crystal & system & functional & remark & mean ICOHP before the modification step for the back bonds to aluminum that remain intact, at a lifted surface aluminum atom bonded to 5 of the added hydrogen atoms [eV] & bond-averaged ICOHP of the back bonds to Al left intact by the modification (modified surface, outwardly displaced surface Al bound to 5 added H) [eV] \\
\hline
initially bare Al(100), after adsorbing 25.1 H per nm² & 1.27 nm² cell & r2SCAN+rVV10 & a rebuilt layer, which a real surface needn't reach; from a provisional projection & -2.58 & -0.55 \\